Calculated properties

ZnGa2As2 in Pm
functional: r²SCAN+rVV10
density: 5.56 g/cm³
energy above competing phases: 82 meV/atom
cohesive energy: 3.04 eV/atom
states at Fermi level: 0.09 per eV per atom

Cu2TaO4 in I41/amd
functional: r²SCAN
density: 6.98 g/cm³
energy above competing phases: 172 meV/atom
cohesive energy: 5.58 eV/atom
states at Fermi level: 0.42 per eV per atom

ScFe3Co2 in P6/mmm
functional: r²SCAN
density: 6.70 g/cm³
energy above competing phases: 147 meV/atom
cohesive energy: 4.67 eV/atom
states at Fermi level: 0.56 per eV per atom

V3In2Sn5 in Amm2
functional: r²SCAN
density: 7.19 g/cm³
energy above competing phases: 169 meV/atom
cohesive energy: 3.43 eV/atom
states at Fermi level: 0.39 per eV per atom